GdTlTe2 (R-3m): calculated and measured properties

Lattice constant a: calculated: DFT-PBEsol 4.396 Å | expt.: 4.49 Å (α-NaFeO2 type)
Lattice constant c: calculated: DFT-PBEsol 23.97 Å | expt.: 24.23 Å (α-NaFeO2 type)
Lattice thermal conductivity at 300 K: calculated: r2SCAN+rVV10 1.3 W/(m K) | expt.: 0.3 W/(m K) (thermal conductivity, α-NaFeO2 type, lattice part); 0.5 W/(m K) (thermal conductivity, 298 K)
Density: calculated: DFT-PBEsol 7.659 g/cm³; DFT (r2SCAN) 7.21 g/cm³; r2SCAN+rVV10 7.4 g/cm³ | expt.: 7.26 g/cm³ (α-NaFeO2 type, X-ray density)